Calculated properties

formula	symmetry	theory	remark	magnetic moment [μ_B/atom]
Zr$_2$CrAl$_3$ intermetallic	R-3m, No. 166	r2SCAN	-	0.00
strontium iridium arsenide (SrIr$_2$As$_2$)	P3$_2$21, No. 154	r²SCANh	-	0.00
Ge$_3$AsTe$_4$	R-3m, No. 166	r²SCAN+D4	-	0.00
TiAsTe$_4$	Cm, No. 8	vdW-DF-cx	-	0.00
CsGa$_4$O$_4$H$_3$F$_8$	Pm, No. 6	r2SCAN	-	0.00
Zr5ZnGe3	P63/mcm	r2SCAN	-	0.00
bismuth palladium telluride (BiPd$_2$Te$_3$)	Cm, No. 8	vdW-DF-cx	-	0.00
lanthanum thorium vanadium nitride (La$_2$ThV$_2$N$_6$)	I4/mmm, No. 139	r2SCAN	-	0.00
barium titanium oxide (Ba$_2$TiO$_4$)	Fmm2, No. 42	r2SCAN	-	0.00
Cu3Ti3O8	P4332	r2SCAN	the magnetic order is undecided	0.00
PtGe$_3$O$_8$	Pnn2, No. 34	r2SCAN	-	0.00
silver magnesium gallium sulfide (AgMg$_2$GaS$_4$)	I-42m, No. 121	r²SCANh	-	0.00